Computed values

Q: What does PET-OMat-S (machine-learned potential) give for KRb3Sr4As4 (space group I4mm, no. 107)?
A: The formation energy from the elements is -0.78 eV per atom.

Q: What does WC give for YPdAu4 (space group R3m, no. 160) (remark: doubtful: it includes the strain energy of another functional's geometry)?
A: The formation energy from the elements is -0.54 eV per atom.

Task: estimate the DFT (PBEsol) result for Cr3WCu4Al4 (space group I4mm).
Answer: formation energy from the elements -0.13 eV per atom

Task: estimate the RPA@r2SCAN result for IrCu2Zn (space group I4/mmm, no. 139).
Answer: formation energy from the elements -0.01 eV per atom

Task: estimate the revTPSS result for Cu2GeS3 (space group P31m, no. 157) (remark: doubtful: it includes the strain energy of another functional's geometry).
Answer: formation energy from the elements -0.13 eV per atom
Experiment gives Cu2GeS3 (Cc) a formation enthalpy of -226 kJ/mol (298 K, EMF).

Q: What does r2SCAN+D3(BJ) give for Zn3HgS2Se2 (space group C2, no. 5)?
A: The formation energy from the elements is -0.75 eV per atom.

Q: What does r2SCAN+D3(BJ)+SOC give for TiPtZn (space group Cmcm)?
A: The formation energy from the elements is -0.79 eV per atom.

Task: estimate the DFT (r2SCAN) result for ordered Ni3Sb0.5As0.5 (space group Cmmm, no. 65).
Answer: formation energy from the elements -0.07 eV per atom

Task: estimate the WC result for La2InSi (space group Fm-3m, no. 225) (remark: doubtful: it includes the strain energy of another functional's geometry).
Answer: formation energy from the elements -0.44 eV per atom

Q: What does PET-OMat-S (machine-learned potential) give for Au3Cu2Sn (space group R32, no. 155)?
A: The formation energy from the elements is 0.01 eV per atom.

Task: estimate the DFT (PBEsol) result for NbRh3 (space group Pm-3m).
Answer: formation energy from the elements -0.55 eV per atom

Task: estimate the r2SCAN+SOC result for MgPdInSn (space group P3m1, no. 156).
Answer: formation energy from the elements -0.36 eV per atom

Task: estimate the GAM result for CrSi2 (space group Fddd).
Answer: formation energy from the elements -1.08 eV per atom
In experiments on CrSi2 (P6222), the formation enthalpy is -23.1 kcal/mol (298 K).

Q: What does DFT (PBEsol) give for Ti2PdN (space group R3m, no. 160)?
A: The formation energy from the elements is -1.25 eV per atom.

Task: estimate the optB86b-vdW result for BiHAt2 (space group P63/mmc) (remark: doubtful: it includes the strain energy of another functional's geometry).
Answer: formation energy from the elements -0.14 eV per atom

Q: What does hybrid DFT (HSE06) give for W2Ru (space group Cmmm, no. 65)?
A: The formation energy from the elements is 0.20 eV per atom.

Task: estimate the DFT (PBEsol) result for Mg2CdSnS4 (space group R3m, no. 160).
Answer: formation energy from the elements -0.97 eV per atom

Task: estimate the DFT (PBEsol) result for ScTiP2 (space group R-3m, no. 166).
Answer: formation energy from the elements -1.38 eV per atom

Q: What does hybrid DFT (HSE06) give for ordered Ta0.5Nb0.5N (space group Pmm2, no. 25)?
A: The formation energy from the elements is -1.26 eV per atom.

Q: What does r2SCAN+rVV10 give for Co2RuAl3 (space group P4/mmm, no. 123) (remark: doubtful: it includes the strain energy of another functional's geometry)?
A: The formation energy from the elements is -0.60 eV per atom.

Task: estimate the SevenNet-0 (machine-learned potential) result for Ce2AuZnSi2 (space group P-6m2, no. 187).
Answer: formation energy from the elements -0.67 eV per atom

Q: What does r2SCAN+D3(BJ)-ATM give for KLaSe2 (space group P63/mmc, no. 194)?
A: The formation energy from the elements is -2.11 eV per atom.

Task: estimate the TPSS result for CsRbK2CuAs2 (space group R3m) (remark: doubtful: it includes the strain energy of another functional's geometry).
Answer: formation energy from the elements -0.30 eV per atom

Q: What does hybrid DFT (HSE06) give for NiRu3Co4 (space group C222, no. 21) (remark: doubtful)?
A: The formation energy from the elements is 0.04 eV per atom.